{"compound": "copper mercury tin sulfide (Cu2HgSnS4)", "space_group": "I-42m", "system": "bismuth on the tin site (Bi_Sn), 1 in every 4 substituted", "method": "PBE+D3(BJ)", "remark": "doubtful", "net spin moment of the cell [μB]": 0.006, "largest spin moment on one atom [μB]": 0.001}
{"compound": "Si2GeN4", "space_group": "P2_1/m", "system": "carbon on the nitrogen site (C_N) (site 4 of 4), 1 in every 16 substituted", "method": "PBE+D3(BJ)", "net spin moment of the cell [μB]": 1, "largest spin moment on one atom [μB]": 0.764}